First-principles data

Cs2Sr2STe2 [C2/m] by r2SCAN → K_0 13 GPa
Ti8Si [I4/mmm] by PBEsol → K_0 127 GPa
HfGe [Fm-3m] by AM05 → K_0 126 GPa
LaY3Si4 [Cm] by r2SCAN → K_0 82 GPa